[HSE] CaBePF (space group R-3m, #166), carriers: holes: minimum effective mass of holes over all directions at the HSE06 level = 0.54 m_e, assured valence-band density of states effective mass at the HSE06 level = 1.67 m_e, valence band complexity factor N_v*K* from HSE06 = 3.0, assured hole complexity factor calculated with the HSE06 hybrid functional = 3.0, minimum vertical separation between the two highest valence bands near the VBM (HSE06) = 0.04 eV
[HSE] Al2Se3 (space group Cc), carriers: holes: minimum effective mass of holes over all directions at the HSE06 level = 0.60 m_e, largest eigenvalue of the HSE06 hole effective mass tensor = 5.93 m_e, assured valence-band density of states effective mass at the HSE06 level = 1.97 m_e, valence band complexity factor N_v*K* from HSE06 = 2.4, assured hole complexity factor calculated with the HSE06 hybrid functional = 1.2, minimum vertical separation between the two highest valence bands near the VBM (HSE06) = 0.16 eV
[HSE] MgAl2As2Te (space group Cmc2_1, #36), carriers: holes: minimum effective mass of holes over all directions at the HSE06 level = 0.31 m_e, largest eigenvalue of the HSE06 hole effective mass tensor = 1.08 m_e, assured valence-band density of states effective mass at the HSE06 level = 0.58 m_e, valence band complexity factor N_v*K* from HSE06 = 1.0, assured hole complexity factor calculated with the HSE06 hybrid functional = 1.0, minimum vertical separation between the two highest valence bands near the VBM (HSE06) = 0.06 eV
[HSE] NH4TlGe2Cl6 (space group Pc, #7), carriers: holes: minimum effective mass of holes over all directions at the HSE06 level = 0.44 m_e, largest eigenvalue of the HSE06 hole effective mass tensor = 0.78 m_e, assured valence-band density of states effective mass at the HSE06 level = 0.60 m_e, valence band complexity factor N_v*K* from HSE06 = 1.0, assured hole complexity factor calculated with the HSE06 hybrid functional = 1.0, minimum vertical separation between the two highest valence bands near the VBM (HSE06) = 0.61 eV
[HSE] CH3NH3TlGe2Cl6 (space group P1, #1), carriers: holes: minimum effective mass of holes over all directions at the HSE06 level = 0.41 m_e, largest eigenvalue of the HSE06 hole effective mass tensor = 0.79 m_e, assured valence-band density of states effective mass at the HSE06 level = 0.55 m_e, valence band complexity factor N_v*K* from HSE06 = 1.0, assured hole complexity factor calculated with the HSE06 hybrid functional = 1.0, minimum vertical separation between the two highest valence bands near the VBM (HSE06) = 1.07 eV
[HSE] Mg2ZnBeTe4 (space group Pmn21), carriers: holes: minimum effective mass of holes over all directions at the HSE06 level = 0.33 m_e, largest eigenvalue of the HSE06 hole effective mass tensor = 1.13 m_e, assured valence-band density of states effective mass at the HSE06 level = 0.58 m_e, valence band complexity factor N_v*K* from HSE06 = 1.0, assured hole complexity factor calculated with the HSE06 hybrid functional = 1.0, minimum vertical separation between the two highest valence bands near the VBM (HSE06) = 0.05 eV
[HSE] Mg3PN (space group Pnma, #62), carriers: holes: minimum effective mass of holes over all directions at the HSE06 level = 0.34 m_e, largest eigenvalue of the HSE06 hole effective mass tensor = 0.95 m_e, assured valence-band density of states effective mass at the HSE06 level = 0.57 m_e, valence band complexity factor N_v*K* from HSE06 = 1.0, assured hole complexity factor calculated with the HSE06 hybrid functional = 1.0, minimum vertical separation between the two highest valence bands near the VBM (HSE06) = 0.04 eV
[HSE] MgPH (space group C2, #5), carriers: holes: minimum effective mass of holes over all directions at the HSE06 level = 0.40 m_e, largest eigenvalue of the HSE06 hole effective mass tensor = 15.19 m_e, assured valence-band density of states effective mass at the HSE06 level = 2.43 m_e, valence band complexity factor N_v*K* from HSE06 = 4.3, assured hole complexity factor calculated with the HSE06 hybrid functional = 2.2, minimum vertical separation between the two highest valence bands near the VBM (HSE06) = 0.02 eV
[HSE] CdSiP2 (space group Pna2_1, #33), carriers: holes: minimum effective mass of holes over all directions at the HSE06 level = 0.23 m_e, largest eigenvalue of the HSE06 hole effective mass tensor = 1.43 m_e, assured valence-band density of states effective mass at the HSE06 level = 0.66 m_e, valence band complexity factor N_v*K* from HSE06 = 1.5, assured hole complexity factor calculated with the HSE06 hybrid functional = 1.5, minimum vertical separation between the two highest valence bands near the VBM (HSE06) = 0.13 eV
[HSE] Hf2N2Te (space group Immm), carriers: holes: minimum effective mass of holes over all directions at the HSE06 level = 0.31 m_e, largest eigenvalue of the HSE06 hole effective mass tensor = 29.36 m_e, assured valence-band density of states effective mass at the HSE06 level = 1.28 m_e, valence band complexity factor N_v*K* from HSE06 = 5.7, assured hole complexity factor calculated with the HSE06 hybrid functional = 3.7, minimum vertical separation between the two highest valence bands near the VBM (HSE06) = 0.85 eV
[HSE] La3Cu3Sb4 (space group I-43d), carriers: holes: minimum effective mass of holes over all directions at the HSE06 level = 0.59 m_e, largest eigenvalue of the HSE06 hole effective mass tensor = 0.59 m_e, assured valence-band density of states effective mass at the HSE06 level = 1.49 m_e, valence band complexity factor N_v*K* from HSE06 = 4.0, assured hole complexity factor calculated with the HSE06 hybrid functional = 4.0, minimum vertical separation between the two highest valence bands near the VBM (HSE06) = 0.00 eV
[HSE] ordered Mg0.25Zn0.75O (space group Pmn2_1, #31), carriers: holes: minimum effective mass of holes over all directions at the HSE06 level = 2.09 m_e, largest eigenvalue of the HSE06 hole effective mass tensor = 2.88 m_e, assured valence-band density of states effective mass at the HSE06 level = 3.55 m_e, valence band complexity factor N_v*K* from HSE06 = 1.7, assured hole complexity factor calculated with the HSE06 hybrid functional = 1.7, minimum vertical separation between the two highest valence bands near the VBM (HSE06) = 0.01 eV
[HSE] Mg6ZnAlSbTe7 (space group Pm), carriers: holes: minimum effective mass of holes over all directions at the HSE06 level = 0.23 m_e, largest eigenvalue of the HSE06 hole effective mass tensor = 28.7 m_e, assured valence-band density of states effective mass at the HSE06 level = 0.83 m_e, valence band complexity factor N_v*K* from HSE06 = 2.0, assured hole complexity factor calculated with the HSE06 hybrid functional = 2.0, minimum vertical separation between the two highest valence bands near the VBM (HSE06) = 0.06 eV
[HSE] Cu2BeSiSeS3 (space group Pc, #7), carriers: holes: minimum effective mass of holes over all directions at the HSE06 level = 0.41 m_e, largest eigenvalue of the HSE06 hole effective mass tensor = 1.77 m_e, assured valence-band density of states effective mass at the HSE06 level = 1.01 m_e, valence band complexity factor N_v*K* from HSE06 = 1.4, assured hole complexity factor calculated with the HSE06 hybrid functional = 1.4, minimum vertical separation between the two highest valence bands near the VBM (HSE06) = 0.11 eV
[HSE] KV2Mo2O8(AsO4) (space group P-1, #2), carriers: holes (remark: without spin-orbit coupling): minimum effective mass of holes over all directions at the HSE06 level = 6.37 m_e, largest eigenvalue of the HSE06 hole effective mass tensor = 36.83 m_e, assured valence-band density of states effective mass at the HSE06 level = 8.29 m_e, valence band complexity factor N_v*K* from HSE06 = 1.2, assured hole complexity factor calculated with the HSE06 hybrid functional = 1.1, minimum vertical separation between the two highest valence bands near the VBM (HSE06) = 0.00 eV
[HSE] ordered Mg0.25Cd0.25Zn0.5BeTe2 (space group P1, #1): minimum effective mass of holes over all directions at the HSE06 level = 0.36 m_e, largest eigenvalue of the HSE06 hole effective mass tensor = 0.98 m_e, assured valence-band density of states effective mass at the HSE06 level = 0.47 m_e
[HSE] AgGaAl2P2S2 (space group Pmc21), carriers: holes: minimum effective mass of holes over all directions at the HSE06 level = 0.25 m_e, largest eigenvalue of the HSE06 hole effective mass tensor = 3.00 m_e, assured valence-band density of states effective mass at the HSE06 level = 0.89 m_e, valence band complexity factor N_v*K* from HSE06 = 1.8, assured hole complexity factor calculated with the HSE06 hybrid functional = 1.8, minimum vertical separation between the two highest valence bands near the VBM (HSE06) = 0.10 eV
[HSE] Mg3ZnBeTe5 (space group P1), carriers: holes: minimum effective mass of holes over all directions at the HSE06 level = 0.57 m_e, largest eigenvalue of the HSE06 hole effective mass tensor = 0.84 m_e, assured valence-band density of states effective mass at the HSE06 level = 0.82 m_e, valence band complexity factor N_v*K* from HSE06 = 1.3, assured hole complexity factor calculated with the HSE06 hybrid functional = 1.3, minimum vertical separation between the two highest valence bands near the VBM (HSE06) = 0.03 eV
[HSE] AlSiCN (space group Pmc2_1, #26), carriers: holes: minimum effective mass of holes over all directions at the HSE06 level = 0.41 m_e, assured valence-band density of states effective mass at the HSE06 level = 1.22 m_e, valence band complexity factor N_v*K* from HSE06 = 1.7, assured hole complexity factor calculated with the HSE06 hybrid functional = 1.7, minimum vertical separation between the two highest valence bands near the VBM (HSE06) = 0.04 eV
[HSE] Ag2ZnBe3Al2Te8 (space group P1, #1), carriers: holes: minimum effective mass of holes over all directions at the HSE06 level = 0.29 m_e, largest eigenvalue of the HSE06 hole effective mass tensor = 0.99 m_e, assured valence-band density of states effective mass at the HSE06 level = 0.46 m_e, valence band complexity factor N_v*K* from HSE06 = 1.0, assured hole complexity factor calculated with the HSE06 hybrid functional = 1.0, minimum vertical separation between the two highest valence bands near the VBM (HSE06) = 0.10 eV
[HSE] Sr2CaAl2As2P2 (space group C2/c, #15), carriers: holes: minimum effective mass of holes over all directions at the HSE06 level = 0.21 m_e, largest eigenvalue of the HSE06 hole effective mass tensor = 1.04 m_e, assured valence-band density of states effective mass at the HSE06 level = 0.49 m_e, valence band complexity factor N_v*K* from HSE06 = 1.2, assured hole complexity factor calculated with the HSE06 hybrid functional = 1.2, minimum vertical separation between the two highest valence bands near the VBM (HSE06) = 0.25 eV
[HSE] Ba3PO2N2H (space group C2/c, #15), carriers: holes: minimum effective mass of holes over all directions at the HSE06 level = 1.29 m_e, largest eigenvalue of the HSE06 hole effective mass tensor = 7.06 m_e, assured valence-band density of states effective mass at the HSE06 level = 4.06 m_e, valence band complexity factor N_v*K* from HSE06 = 2.6, assured hole complexity factor calculated with the HSE06 hybrid functional = 2.4, minimum vertical separation between the two highest valence bands near the VBM (HSE06) = 0.00 eV
[HSE] Al3SbTe3 (space group C222_1, #20), carriers: holes: minimum effective mass of holes over all directions at the HSE06 level = 0.44 m_e, largest eigenvalue of the HSE06 hole effective mass tensor = 0.68 m_e, assured valence-band density of states effective mass at the HSE06 level = 0.44 m_e, valence band complexity factor N_v*K* from HSE06 = 0.8, assured hole complexity factor calculated with the HSE06 hybrid functional = 0.8, minimum vertical separation between the two highest valence bands near the VBM (HSE06) = 0.08 eV
[HSE] Ag2MgSn2Cl8 (space group Pnn2, #34), carriers: holes: minimum effective mass of holes over all directions at the HSE06 level = 0.48 m_e, largest eigenvalue of the HSE06 hole effective mass tensor = 2.65 m_e, assured valence-band density of states effective mass at the HSE06 level = 0.81 m_e, valence band complexity factor N_v*K* from HSE06 = 1.3, assured hole complexity factor calculated with the HSE06 hybrid functional = 1.3, minimum vertical separation between the two highest valence bands near the VBM (HSE06) = 0.05 eV